crystal & space group & method & result \\
\hline
Na₃Sn₄Cl₁₂ & Im-3, #204 & r²SCAN+rVV10 & unscreened free-carrier plasma energy ħω_p 1.75 eV; position of the lowest plasmon resonance 0.87 eV; interband threshold energy E_ib 2.97 eV; width of the transparency window above the plasmon 2.10 eV; total solar absorptance of an opaque surface 85 %; visible light transmittance of a 10 nm film 96 % \\
NaZr₂AsTe₂ & R-3m, #166 & r²SCAN+rVV10 & unscreened free-carrier plasma energy ħω_p 3.07 eV; minimum unscreened plasma energy over polarizations 0.90 eV; position of the lowest plasmon resonance 1.34 eV; width of the transparency window above the plasmon 0.00 eV; total solar absorptance of an opaque surface 59 %; visible light transmittance of a 10 nm film 42 % \\
Sc₃RuRh₂Si₃ & Amm2, #38 & r²SCAN & unscreened free-carrier plasma energy ħω_p 4.47 eV; minimum unscreened plasma energy over polarizations 1.61 eV; position of the lowest plasmon resonance 18.14 eV; total solar absorptance of an opaque surface 43 %; visible light transmittance of a 10 nm film 30 %; width of the hyperbolic frequency range 0.88 eV \\
Pt₂NiSi & Fmmm, #69 & r²SCAN & unscreened free-carrier plasma energy ħω_p 2.51 eV; minimum unscreened plasma energy over polarizations 2.23 eV; position of the lowest plasmon resonance 18.62 eV; total solar absorptance of an opaque surface 42 %; visible light transmittance of a 10 nm film 18 %; width of the hyperbolic frequency range 0.00 eV \\
Ca₃In & P6₃/mmc, #194 & r²SCAN & unscreened free-carrier plasma energy ħω_p 1.53 eV; position of the lowest plasmon resonance 9.97 eV; −ε′/ε″ (633 nm) 0.34; total solar absorptance of an opaque surface 45 %; visible light transmittance of a 10 nm film 35 %; width of the hyperbolic frequency range 0.00 eV \\
Ba₂RuIrSi₂ & P-4m2, #115 & r²SCAN+rVV10 & unscreened free-carrier plasma energy ħω_p 2.46 eV; minimum unscreened plasma energy over polarizations 2.37 eV; position of the lowest plasmon resonance 10.77 eV; total solar absorptance of an opaque surface 58 %; visible light transmittance of a 10 nm film 49 %; width of the hyperbolic frequency range 0.00 eV \\
Sc₃Au₄Zn₂In₂ & P-3m1, #164 & r²SCAN & unscreened free-carrier plasma energy ħω_p 4.32 eV; minimum unscreened plasma energy over polarizations 4.15 eV; position of the lowest plasmon resonance 11.15 eV; −ε′/ε″ (633 nm) 0.53; total solar absorptance of an opaque surface 37 %; visible light transmittance of a 10 nm film 31 % \\
Ta3Nb4W & P4/mmm & r²SCAN & unscreened free-carrier plasma energy ħω_p 8.17 eV; position of the lowest plasmon resonance 11.63 eV; −ε′/ε″ (633 nm) 0.03; total solar absorptance of an opaque surface 32 %; visible light transmittance of a 10 nm film 25 %; width of the hyperbolic frequency range 0.00 eV \\
CoZn7 & Fm-3m & r²SCAN & unscreened free-carrier plasma energy ħω_p 6.58 eV; position of the lowest plasmon resonance 12.86 eV; −ε′/ε″ (633 nm) 0.20; total solar absorptance of an opaque surface 31 %; visible light transmittance of a 10 nm film 12 %; absorptive part ε_2 of the interband dielectric function averaged from 800 to 2500 nm 35 \\
Ni₃Zn₄ & P6₃/m, #176 & r²SCAN & unscreened free-carrier plasma energy ħω_p 4.97 eV; minimum unscreened plasma energy over polarizations 4.50 eV; position of the lowest plasmon resonance 12.60 eV; −ε′/ε″ (633 nm) 0.55; total solar absorptance of an opaque surface 36 %; visible light transmittance of a 10 nm film 33 % \\
HfIrGe & P-62m & r²SCAN & unscreened free-carrier plasma energy ħω_p 3.05 eV; minimum unscreened plasma energy over polarizations 0.73 eV; position of the lowest plasmon resonance 18.36 eV; interband threshold energy E_ib 0.61 eV; total solar absorptance of an opaque surface 51 %; visible light transmittance of a 10 nm film 25 % \\
La₂MnAl₃ & R-3m, #166 & r²SCAN & unscreened free-carrier plasma energy ħω_p 3.77 eV; minimum unscreened plasma energy over polarizations 3.68 eV; position of the lowest plasmon resonance 12.89 eV; −ε′/ε″ (633 nm) 0.25; total solar absorptance of an opaque surface 37 %; visible light transmittance of a 10 nm film 20 % \\